[SOGGA] CdO8Sn3Zn (Cm, #8) (remark: doubtful: it includes the strain energy of another functional's geometry): energy of mixing from Cd2Sn3O8 and Zn2Sn3O8 in the C2/m structure = 7.554 meV/atom